Computed values

Task: estimate the r²SCAN+U result for 15R-BaMnO3.
Answer: CBM effective mass 5.60 mₑ

Task: estimate the DFT (r2SCAN) result for La6AuZn2 (Fmmm).
Answer: volume 31 A^3/atom

Task: estimate the DFT (r2SCAN) result for Sr2Ca4As3F2 (I4/mmm).
Answer: volume 24 A^3/atom

Q: What does hybrid DFT (HSE06) give for BaAuBi (P-6m2)?
A: The computed energy gap including spin-orbit interaction is 0.00 eV.

Task: estimate the DFT (r2SCAN) result for Mg5Ge2Bi2 (Cmce).
Answer: colour parameter L* 80, a* -1, CIELAB yellow-blue coordinate b* 0.00 and CIELAB chroma C* 1

Task: estimate the r²SCAN shifted to the HSE06 gap result for CsNaTiO3 (Cmcm).
Answer: direct-transition absorption onset at α = 1 × 10⁴ cm⁻¹ 5.28 eV, computed blueshift of the absorption onset from the bandgap 0.11 eV, direct-transition absorption onset at α = 10 × 10⁴ cm⁻¹ 5.55 eV, absorption coefficient at 589 nm from direct transitions 0.00 per μm and η_max of an ideal 0.5 μm thick solar cell (direct transitions only) 0.0 %

Task: estimate the DFT (r2SCAN) result for BaAl2O4 (P212121).
Answer: hole mass along the b-axis 2.4 mₑ, a-axis hole effective mass 7.5 mₑ and hole effective mass along [001] 14 mₑ

Task: estimate the r²SCAN+rVV10 result for Cs3MnZr7Cl20 (R-3c).
Answer: c-axis electron effective mass 40 mₑ

Q: What does DFT (r2SCAN) give for Mn13Ge2 (P-1)?
A: The ΔHf is 0.0 eV per atom.

Task: estimate the DFT (r2SCAN) result for Ba5Ga6O14 (Cmc21).
Answer: ΔHf -2.5 eV per atom

Q: What does DFT (r2SCAN) give for Hf3N2 (P-3m1)?
A: The ρ × λ (worst axis) is 16.0 ×10⁻¹⁶ Ω m².

Q: What does DFT (r2SCAN) give for Ba3La2Ge4 (P21/c)?
A: The ΔE_hull is 0.0 meV/atom, the atomisation energy per atom is 4.10 eV per atom and the density ρ is 5.57 g/cm^3.

Task: estimate the DFT (r2SCAN) result for V2CrCoIr2Al2 (P-4m2).
Answer: partial DOS of V 3d states at EF per eV and V atom 0.61, partial DOS of Cr 3d states at EF per eV and Cr atom 0.78, partial DOS of Co 3d states at EF per eV and Co atom 0.12, partial DOS of Ir 5d states at EF per eV and Ir atom 0.28 and partial DOS of Al 3p states at EF per eV and Al atom 0.073

Task: estimate the DFT (r2SCAN) result for Y3GaN (Pm-3m).
Answer: ΔHf -1.1 eV per atom

Task: estimate the r²SCAN with spin–orbit coupling result for Co2Cu (P-3m1).
Answer: spin magnetisation 1.26 T

Q: What does DFT (r2SCAN) give for Cs2ZrF6 (P-3m1)?
A: The ΔE_hull is 0.0 meV/atom, the atomisation energy per atom is 5.06 eV per atom and the density ρ is 4.43 g/cm^3.